bare MgO(100), ligand transfer O* + TiF4 → O-TiF3* + F*, which hands F to a top Mg atom (originally bonded to 5 O), 1.41 nm² cell by r2SCAN+rVV10 (remark: not checked against measurements; a higher saddle may lie on the way; the saddle may be that of another motion) -> activation barrier relative to the adsorbed state 2.40 eV, transition-state energy relative to the separated reactants -0.10 eV, reverse activation barrier, E<sub>a</sub>,rev 0.00 eV
AlAs [F-43m], B on Al's site at the As core of the perfect 60° dislocation, Burgers vector 1/2⟨110⟩, line along ⟨110⟩, glide plane (111), core structure: glide set, with a 5/7 ring and a single period, one defect per 16.1 Å of line by DFT-r2SCAN (remark: this method missed its lab check in Si) -> defect–dislocation interaction energy, attraction counted as positive, Fermi energy 0.41 eV above the valence band edge 1.32 eV, defect–dislocation interaction energy, attraction counted as positive, Fermi energy 1.35 eV above the valence band edge 0.62 eV
hydroxylated α-cristobalite SiO<sub>2</sub>(101) (4.9 OH/nm², single silanols), etch step (*NH)Si(CH3)3 + H2O(g) → *NH2 + Si(CH3)3(OH)(g) (H2O breaking the last Si-N back bond), 1.63 nm² surface cell by HSE06-D3(BJ)//r2SCAN+rVV10 (remark: r2SCAN+rVV10 missed its lab check on barriers; a lower path may exist) -> activation barrier relative to the adsorbed reactants 1.30 eV, transition-state energy relative to the separated reactants 0.61 eV, activation energy of the reverse reaction starting from the adsorbed products 1.12 eV
(001) face of bare monoclinic ZrO<sub>2</sub>, ordered monolayer of the sulfonic acid C12H26O3S (R-SO3H → RSO3* + H*, R = dodecyl, H* on a surface anion) by BEEF-vdW on rev-vdW-DF2 geometries (remark: not checked against measurements; the surface may rebuild to a lower form; a small difference, which magnifies errors; at one density or more, includes a rearrangement of the surface) -> energy change per molecule added on taking the packing density from 2.48 to 3.73 per nm² (negative if energy is released) -2.5 eV
aqueous [Cr(C<sub>2</sub>H<sub>3</sub>N<sub>3</sub>)<sub>2</sub>(H<sub>2</sub>O)<sub>4</sub>]³⁺ ion, octahedral, quartet, ligand bound by 2 ring N, protonated at ring N ×2; ligand, in any protonation state: 1,2,4-triazole by B3LYP-D4/C-PCM with no outer waters -> O-H bond distance (most positive H) 0.974 Å, zero-point vibrational energy (ZPVE) 594.8 kJ/mol, coordination number of chromium 6
Si0.5Ge0.5(100)-(2×1), with one H on each dimer atom, then modified (H replaced by F: 1.6 per nm²), recoil ejection of SiF from the surface, kick along the outward normal to the group SiF as a whole, which has 1 Si-Si and 2 Si-Ge bonds to the surface and whose Si lies 1.55 Å below the highest atom, 1.22 nm² cell at 0 K, one trajectory after a recoil of 7.872 eV by r2SCAN molecular dynamics -> change in potential energy ΔU at t = 107.8 fs 6.06 eV, change in potential energy ΔU at t = 136.3 fs 6.27 eV, change in potential energy ΔU at t = 170.8 fs 6.49 eV
monoclinic HfO<sub>2</sub>, substitutional Sr on the Hf site paired with substitutional F on the O site (SrHf–FO), charge 0, spin 1/2, on the O site with 3 Hf at a mean 2.08 Å, about C1 symmetry, nucleus: Hf with 7 O at 2.02 to 2.43 Å, 2.03 Å from the atom with the most spin by DFT-HSE06 (remark: this charge is never the stable one; the isotropic part lacks core polarization) -> isotropic component of the ¹⁷⁷Hf hyperfine tensor -24.6 MHz, dipolar ¹⁷⁷Hf hyperfine coupling constant T (A∥ = a<sub>iso</sub> + 2T) -0.93 MHz
aqueous-phase hydrolysis of the Si-O linkage by water in the Si(OSiH<sub>3</sub>)(OH)<sub>2</sub>-OSiH<sub>3</sub> cluster representing SiO<sub>2</sub>, no added explicit waters, c(etchant) = 1 mol dm⁻³, alternative associative mechanism, the lowest path found being another by LC-ωPBE-D3(BJ)/SMD//B3LYP-D4 (remark: this method missed its lab check) -> largest free energy barrier at 25 °C measured from the reactants or any preceding minimum 144.7 kJ/mol
H diffusion along the coincidence interface of Cu(111) with two sheets of graphene, 12:13 interface supercell, layers twisted by 16.1°, graphene lattice strained -1.5% and -1.5% by rev-vdW-DF2 (remark: the same calculation in r2SCAN missed its lab check; an idealized interface) -> Q ∥ [-101] (incl. any defect formation) 0.17 eV, Q ∥ [1-21] (incl. any defect formation) 0.17 eV, minimum activation energy over directions, referenced to bulk diffusion -0.16 eV, E<sub>a</sub>,gb(min) − E<sub>a</sub>,bulk + ΔE<sub>seg</sub> -0.77 eV
one O atom on free-standing graphene with a four-atom hole (one C and its three neighbours) whose 6 rim atoms each carry one H by r2SCAN+rVV10 (remark: r2SCAN+rVV10 missed the one such barrier measured; only between two bound sites, not for getting free) -> barrier height for translocation through the sheet starting from where it lands 2.83 eV
CCHC(CC)CC* fragmentation step giving CCHCCC* + C2* on a RuAl(110) slab with an Al/Ru mixed termination by rev-vdW-DF2 (remark: this method missed its lab check) -> activation energy from the adsorbed reactant 1.18 eV
InAl<sub>3</sub>As<sub>4</sub> [P-43m], substitutional Na on the In site (NaIn), ordered alloy, elemental reference states for all atomic chemical potentials by DFT-HSE06 (remark: not converged with the cell's size; not checked against measurements) -> E<sub>f</sub>(q = -1, E<sub>F</sub> = E<sub>VBM</sub>) 3.16 eV
a-In–Ga–Zn–O with cation ratio In:Ga:Zn = 1:4:1, Ga atom (bonded to 4 O at 1.82 to 1.92 Å), non-defective cell, melt-quench realization 7 by r2SCAN with semicore states (remark: such values missed their lab check; a learned potential made the glass) -> C_Q(⁷¹Ga) 17.3 MHz
Hf<sub>0.5</sub>Zr<sub>0.5</sub>O<sub>2</sub> on SiO<sub>2</sub>/Si(001), O atom (bonded to 2 Si at 1.59 to 1.72 Å with an angle of 149°; 2.3 Å from the defect's centre; 1.4 Å into the amorphous SiO2 from the Si/SiO2 interface at the channel's lower face) at interstitial H (charge -1; 2.5 Å into the amorphous SiO2 from the SiO2/Hf0.5Zr0.5O2 interface nearest the channel's lower face) in a stack by PBEsol ΔSCF on HSE06 geometries (remark: atoms' shifts narrowly missed their lab check; one small model of the interface; atoms move off their sites) -> O 1s core-level shift relative to the mean binding energy inside the defect-free amorphous SiO<sub>2</sub> on the channel's upper face -1.27 eV, initial-state ΔE<sub>B</sub> of O 1s relative to the mean line in amorphous SiO<sub>2</sub> on the channel's upper surface without the defect -0.49 eV, screening part of the O 1s core-level binding-energy shift vs. the average line in defect-free a-SiO<sub>2</sub> on the channel's upper face -0.78 eV
NiAl(110) surface carrying 8.7 adsorbed nitrogen atoms per nm², with no adsorbates beforehand, 0.92 nm² surface cell by RPBE//r2SCAN+rVV10 (remark: a rebuilt layer, which a real surface needn't reach; r2SCAN+rVV10 missed its lab check on level shifts) -> electronic work function 3.81 eV, ΔΦ relative to the unmodified surface -0.81 eV
bare Mo(110), Cl atom (in Cl3Ta; bonded to Ta, and to 2 Mo of the surface) of reacted TaCl5 (split into Cl3Ta (on Mo) and 2 × Cl (on Mo)), coverage 0.89 per nm² by PBEsol ΔSCF on r2SCAN+rVV10 geometries (remark: not checked against measurements; other products may be lower) -> ΔE<sub>B</sub>(Cl 2p3/2) + Φ(adsorbate-free surface), relative to the average over 5 Cl bonded to Ta in gaseous TaCl<sub>5</sub> -1.69 eV
amorphous In-Zn oxide (In:Zn = 1:5), O atom (of a hydroxyl; neighbours Zn at 1.96 Å (which has 3 O), Zn at 2.02 Å (4 O), Zn at 2.04 Å (4 O); H at 1.026 Å; 1.03 Å from the defect) at an O vacancy holding two H (charge +2; as one H on metal and a hydroxyl; the missing O was bonded to 4 Zn; nearest metals Zn at 1.7 Å, Zn at 2.0 Å, Zn at 2.2 Å, Zn at 2.6 Å and In at 3.1 Å) by r2SCAN ΔSCF (remark: a learned potential made the glass; includes a lasting rearrangement of the glass; without the cell's charged background, about 0.2 eV higher per unit of positive charge) -> O 1s core-level shift (CLS) from the mean O binding energy in the pristine film 1.16 eV
glassy In<sub>2</sub>O<sub>3</sub>, In atom (neighbours O at 2.13, 2.18, 2.20, 2.25 and 2.29 Å; H at 1.89 Å; nearest metal In at 3.21 Å; 1.89 Å from the defect) at an O vacancy holding one H (charge +1; as H on metal; the missing O was bonded to 4 In; nearest metals In at 2.3 Å, In at 2.4 Å, In at 2.5 Å, In at 2.6 Å and In at 3.5 Å) by LAK on r2SCAN geometries (remark: such values missed their lab check, which had only other elements; a learned potential made the glass) -> ¹¹⁵In NQCC (C_Q) 163 MHz, EFG asymmetry parameter η 0.09
single Mn_Ti substitution 4.2 Å below the (100) surface of TiN by r2SCAN+rVV10 on rescaled rev-vdW-DF2 geometries (remark: the same calculation in rev-vdW-DF2 missed its lab check on pure metals) -> energy of substituting a free manganese atom for titanium, with the removed atom going to solid titanium -0.53 eV
adsorbate-free Ta (110) facet, surface Ta atom (bonded to 10 Ta, and to Cl of the adsorbate; 0.1 Å above the adsorbate-free surface's top heavy atom; one of 9 alike) beside the adsorbed product of the step WCl4* → WCl3* + Cl* (earlier: WCl5 dissociates at its bond to Cl), θ = 0.81 nm⁻² by r2SCAN on r2SCAN+rVV10 geometries (remark: the product may have lower forms) -> ground-state QTAIM charge of Ta 0.06 e, q<sub>Bader</sub>(Ta) with the core hole (hole charge included) -0.62 e, range of initial-state Ta 4f7/2 core-level shifts among like atoms (max − min) 0.15 eV
InP [F-43m], Ni substituting for In at the In-core Lomer edge dislocation, Burgers vector 1/2⟨110⟩, line along ⟨110⟩, glide plane (001), core structure: 5/7 ring, one defect per 16.7 Å of line by HSE06 on r2SCAN geometries (remark: the same calculation in r2SCAN missed its lab check in Si; may be much too strong, as the cell's other dislocations add to the shear; the crystal between the cell's cores is strongly sheared) -> dislocation binding energy of the defect with charge 0, positive if attractive 0.90 eV
reaction Ru(chd)(CO)3* → Ru(chd)(CO)2* + CO* on Ru(10-15), chd: 1,3-cyclohexadiene by harmonic transition-state theory on RPBE//rev-vdW-DF2 (remark: the barrier may be far too high, as the path may not begin at the reactant's lowest pose; it probably has a faster way to split) -> lg(k<sub>fwd</sub>/s⁻¹) at 200 °C 5.1, lg(k<sub>fwd</sub>/s⁻¹) at 300 °C 6.3, lg(k<sub>fwd</sub>/s⁻¹) at 400 °C 7.1
Rh(111) (clean surface), ordered monolayer of the carboxylic acid C7HF5O2 (R-COOH → RCOO* + ½ H2, R = pentafluorophenyl) by BEEF-vdW on rev-vdW-DF2 geometries (remark: this kind of calculation missed its lab check) -> grafting density giving the lowest per-molecule energy (of 2.68, 3.22 and 4.02) 4.02 molecules/nm²
Pd at the Σ19 (331) symmetric tilt boundary about the [1-10] axis in fcc Cu, Cu substitutional site, 0.9 Å off the boundary plane, 1 solute/1.11 nm² by DFT-r2SCAN (remark: this method missed its lab check) -> segregation energy from substitutional solution in bulk copper (negative when the solute is bound) 0.04 eV